Bi4SeSTe4 (Pm, #6); PET-MAD-S 1.6+D3(BJ) (machine-learned potential); volume 32 A^3/atom
CdZn7S5Se3 (P3m1); HLE16; hole conductivity effective mass (directional harmonic mean) 0.661 m₀